rhombohedral RuPdSi4 [R-3m, #166], neutral V(Pd) defect, 24-atom host supercell
functional: PBE
density of states within about 0.4 eV of the Fermi energy: 0.389 states/eV per atom

CoNi [R-3m], neutral Ni-on-Co antisite, 32-atom cell
functional: r2SCAN
density of states within about 0.4 eV of the Fermi energy: 1.003 states/eV per atom
electron spin polarization in an energy window around EF: -75.75 %
total spin moment ms of the cell: 39.57 μB
largest single-site spin moment (m_max): 1.912 μB

orthorhombic WMo2ReS8 [Pmm2, #25], neutral V(Mo) defect (site 1 of 2), 24-atom host supercell
functional: LDA
remark: doubtful
density of states within about 0.4 eV of the Fermi energy: 0.563 states/eV per atom

Ni [R-3m], neutral H interstitial, under +1.6% of biaxial strain in the (111) plane, 27-atom cell
functional: PBEsol
density of states within about 0.4 eV of the Fermi energy: 1.535 states/eV per atom
electron spin polarization in an energy window around EF: -68.44 %
total spin moment ms of the cell: 17.09 μB
largest single-site spin moment (m_max): 0.664 μB

HfZr3CN3 [R3m], neutral Zr vacancy (site 2 of 3), 32-atom cell
functional: PBE
density of states within about 0.4 eV of the Fermi energy: 0.256 states/eV per atom

hexagonal NbMoSe4 [P-6m2, #187], Sb(Se) defect (next to 3 Mo), 25% Sb-doped
functional: LDA
density of states within about 0.4 eV of the Fermi energy: 0.721 states/eV per atom

rhombohedral PbCdTe2 [R-3m, #166], neutral V(Cd) defect, 28-atom host supercell
functional: AM05
remark: doubtful
density of states within about 0.4 eV of the Fermi energy: 0.306 states/eV per atom

CsCl-type ZrRu, Cu(Ru) defect, 1 out of 16
functional: optB88-vdW
density of states within about 0.4 eV of the Fermi energy: 0.411 states/eV per atom

monoclinic ordered W0.125Mo0.875N [Cm, #8], neutral V(Mo) defect (site 3 of 5), 32-atom host supercell
functional: LDA
density of states within about 0.4 eV of the Fermi energy: 0.452 states/eV per atom

In2GaTe2Se [P3m1], neutral Se vacancy, 24-atom cell
functional: PBEsol
density of states within about 0.4 eV of the Fermi energy: 0.360 states/eV per atom

monoclinic MnFeTa2O8 [Cm, #8]
functional: LAK
remark: doubtful
density of states within about 0.4 eV of the Fermi energy: 0.197 states/eV per atom
electron spin polarization in an energy window around EF: -10.76 %

Sr2TiReO6 [Fm-3m]
functional: r2SCAN
density of states within about 0.4 eV of the Fermi energy: 0.210 states/eV per atom
electron spin polarization in an energy window around EF: 24.30 %
largest single-site spin moment (m_max): 1.830 μB

tetragonal ordered Hf0.75Zr0.25N [P4/mmm, #123], neutral V(N) defect (next to 5 Hf and 1 Zr), 32-atom host supercell
functional: PBEsol
density of states within about 0.4 eV of the Fermi energy: 0.311 states/eV per atom

Ti2NbN3 [Immm], neutral Nb vacancy, 30-atom cell
functional: PBE
density of states within about 0.4 eV of the Fermi energy: 0.403 states/eV per atom

hexagonal TaSiC2 [P63mc, #186], N(C) defect (next to 1 Si and 3 Ta), 1 out of 16
functional: PBE
density of states within about 0.4 eV of the Fermi energy: 0.340 states/eV per atom

orthorhombic ordered TiSi0.75Ge0.25 [Fmmm, #69]
functional: r2SCAN
density of states within about 0.4 eV of the Fermi energy: 0.553 states/eV per atom